DFT results

crystal & space group & system & theory & remark & energy of the lowest bright exciton [eV] \\
\hline
CCl$_2$F$_2$ & Fdd2 & at 2 gigapascals & HSE06+BSE & doubtful: the result may have an error that comes from the set-up or the analysis & 5.074 \\
CB$_4$Cl$_6$O & R3m & at 2 gigapascals & HSE06+BSE & doubtful: the result may have an error that comes from the set-up or the analysis & 3.516 \\